Computed values

derived from the RPA on formation and cohesion (on PBEsol's orbitals) predicts that zinc-blende GaSb in F-43m has a compound formation energy per antimony atom in the random phase approximation of -0.44 eV.